Computed values

Compound & Space group & System & Theory & Remark & Result & experiment \\
\hline
cubic Cr$_{3}$Co & Pm-3n, no. 223 & - & MEAM (force field) & - & Voigt–Reuss–Hill shear modulus 143.3 GPa; E$_{VRH}$ 343.7 GPa; elastic stiffness c11 402.6 GPa; elastic stiffness c12 84.26 GPa; elastic stiffness c44 133.6 GPa; Poisson's ratio (Voigt–Reuss–Hill average) 0.199 & - \\
Y3TiAl2O9 & P-3m1 & - & PBEsol+DMFT & - & largest paramagnetic-state d-shell local moment at long times 0.860 Bohr magnetons; maximum instantaneous local moment of a d shell 1.376 Bohr magnetons & - \\
trigonal InBPSb & P3m1, no. 156 & -2.4% axial strain in the [1-100] direction & r²SCAN & - & a 3.839 Å; length of lattice vector c 6.643 Å; ρ$_{calc}$ 5.368 g/cm³; avg. NN distance r$_{NN}$ 2.194 Å; minimum first-shell coordination distance d$_{min}$ of Sb 2.339 Å; largest Sb–ligand distance in the first coordination shell 2.374 Å & - \\
rhombohedral KTiTe$_{2}$ & R3m, no. 160 & lattice parameters set to KZrTe$_{2}$ values & HSE & doubtful & theoretical electronic band gap 1.18 eV & - \\
AlGaPbBr6 & R3 & - & rev-vdW-DF2 & - & conduction-band effective mass 0.45 m_e & - \\
tetragonal Pt$_{4}$In$_{3}$Ge & I4/mmm, no. 139 & - & r²SCAN & - & E$_{form}$ -0.34 eV atom⁻¹ & - \\
orthorhombic Cs$_{2}$SiF$_{2}$Br$_{2}$Cl$_{2}$ & Fmmm, no. 69 & - & r²SCAN & - & E$_{form}$ -2.22 eV atom⁻¹ & - \\
hexagonal MoNi$_{5}$ & P-62m, no. 189 & P = 10 GPa & EAM (force field) & - & V/N 11.0 Å³/atom & - \\
Ti2MnIr2NiAl2 & P-4m2 & - & r²SCAN & - & V/N 13.4 Å³/atom & - \\
tetragonal Ga$_{2}$Se$_{2}$Te & I4$_{1}$md, no. 109 & biaxially strained by +1% in the (100) plane & MS-PBEl & - & conduction-band effective mass 0.19 m_e & - \\
tetragonal Re$_{3}$P & I-4, no. 82 & - & HSE & doubtful: it includes the strain energy of another functional's geometry & E$_{form}$ -0.10 eV atom⁻¹ & - \\
trigonal LaYSn$_{2}$Sb$_{2}$O$_{12}$ & P31m, no. 157 & biaxially strained by +1.5% in the (0001) plane & GGA-PBEsol & - & conduction-band effective mass 0.49 m_e & - \\
K6Na6BiAs3 & Cm & - & PET-MAD-S 1.6 (machine-learned potential) & - & V/N 32.2 Å³/atom & - \\
zinc-blende CdTe & F-43m & - & GGA-PBEsol & - & elastic stiffness c44 19.64 GPa; Poisson's ratio (Voigt–Reuss–Hill average) 0.348; polycrystalline longitudinal elastic wave velocity v$_{l}$ 3.219 km s⁻¹; transverse sound velocity v$_{t}$ of the polycrystalline aggregate 1.552 km s⁻¹; θ$_{D}$ from the mean sound velocity 160.0 K & C44 = 20.95 GPa (zincblende, 77 K), Poisson's ratio = 0.41 (zincblende), longitudinal speed of sound = 3.4 km/s (zincblende, 300 K), transverse speed of sound = 1.7 km/s (zincblende, 300 K), Debye temperature = 162 K (cubic, 300 K) \\
monoclinic IrFe$_{5}$ & C2/m, no. 12 & - & optB88-vdW & - & near-Fermi-level density of states (DOS, window half-width ≈ 0.2 eV) 1.534 states/eV per atom & - \\
trigonal Nb$_{2}$MoSe$_{4}$Te$_{2}$ & P3m1, no. 156 & - & LDA & - & near-Fermi-level density of states (DOS, window half-width ≈ 0.2 eV) 0.813 states/eV per atom & - \\